Computed values

When Cd_Ta in tantalum arsenide (I4_1md) (1 in every 18 substituted) is calculated with r2SCAN, the a is 3.459 angstrom, the c lattice constant is 11.75 angstrom, the mean distance between the dopant and its 6 nearest neighbours is 2.713 angstrom and the change in average atomic volume is 1.266 %. We ran r2SCAN on Li_V in body-centered cubic vanadium (1 in every 32 substituted) and found that its a is 2.983 angstrom, its mean distance between the dopant and its 8 nearest neighbours is 2.609 angstrom and its change in average atomic volume is -0.020 %. When Co substituting for Ir in TiIrCuAl (F-43m) (1 in 8) is calculated with r2SCAN, the a is 6.039 angstrom, the mean distance between the dopant and its 8 nearest neighbours is 2.559 angstrom and the change in average atomic volume is -1.066 %. We ran HSE06 on Ni_Cu in KCuS (Pnma) (1 in every 8 substituted) and found that its a is 10.75 angstrom, its lattice parameter b is 5.378 angstrom, its c lattice constant is 6.288 angstrom, its mean distance between the dopant and its 2 nearest neighbours is 2.154 angstrom and its change in average atomic volume is 0.003 %. When Co_Ir in D019 MoIr3 (1 in every 18 substituted) is calculated with r2SCAN, the a is 5.483 angstrom, the c lattice constant is 4.374 angstrom, the mean distance between the dopant and its 12 nearest neighbours is 2.696 angstrom and the change in average atomic volume is -1.008 %. Experiment gives Mo3Al (Pm-3n) a = 4.95 Å (A15). When A15 Mo3Al (Pm-3n) is calculated with r2SCAN, the a is 4.945 angstrom. When Mn_Co (6-fold site) in Co2Al5 (P6_3/mmc) (1 in every 8 substituted) is calculated with r2SCAN, the a is 7.651 angstrom, the c lattice constant is 7.552 angstrom, the mean distance between the dopant and its 6 nearest neighbours is 2.376 angstrom and the change in average atomic volume is 1.443 %. When Ga_Cd (site 3 of 3) in Cd3Hg4ZnS8 (Pm) (1 in every 6 substituted) is calculated with r2SCAN, the a is 6.704 angstrom, the lattice parameter b is 4.116 angstrom, the c lattice constant is 14.40 angstrom, the mean distance between the dopant and its 4 nearest neighbours is 2.350 angstrom and the change in average atomic volume is -0.246 %. When Ga substituting for Zn in Mg5Zn4 (I4/mmm) (1 in 12) is calculated with r2SCAN, the a is 8.777 angstrom, the c lattice constant is 4.213 angstrom, the mean distance between the dopant and its 12 nearest neighbours is 2.919 angstrom and the change in average atomic volume is 0.481 %. We ran PBEsol on Pb_In in CeAg2In Heusler compound (1 in every 8 substituted) and found that its a is 7.015 angstrom, its mean distance between the dopant and its 8 nearest neighbours is 3.121 angstrom and its change in average atomic volume is 0.519 %. We ran HSE06 on Cu_V in zircon-type scandium vanadate (I4_1/amd) (1 in every 8 substituted) and found that its a is 6.771 angstrom, its c lattice constant is 6.117 angstrom, its mean distance between the dopant and its 4 nearest neighbours is 1.739 angstrom and its change in average atomic volume is 0.199 %. When S_C (next to 2 Hf and 4 Ta) in tetratantalum hafnium pentacarbide (I4/m) (1 in every 15 substituted) is calculated with r2SCAN, the a is 7.171 angstrom, the c lattice constant is 4.538 angstrom, the mean distance between the dopant and its 6 nearest neighbours is 2.454 angstrom and the change in average atomic volume is 2.941 %. When In3Ga5P8 (Amm2) is calculated with r2SCAN, the a is 3.966 angstrom, the lattice parameter b is 15.87 angstrom and the c lattice constant is 11.29 angstrom. When SrLaAgSeTe2 (Cmcm) is calculated with r2SCAN, the a is 4.503 angstrom, the lattice parameter b is 14.71 angstrom and the c lattice constant is 11.25 angstrom. When BiMnSe3 (P21/m) is calculated with PBEsol, the a is 5.984 angstrom, the lattice parameter b is 3.638 angstrom, the c lattice constant is 10.59 angstrom, the mass per unit volume is 7.217 g/cm³, the mean nearest-neighbour (NN) spacing is 2.589 angstrom and the conventional-cell β is 91.48 °. When Hg_Zn in wurtzite-derived Zn2PN3 (6.25% Hg substitution) is calculated with HSE06, the a is 9.398 angstrom, the lattice parameter b is 5.486 angstrom, the c lattice constant is 4.951 angstrom, the mean distance between the dopant and its 4 nearest neighbours is 2.232 angstrom and the change in average atomic volume is 1.496 %.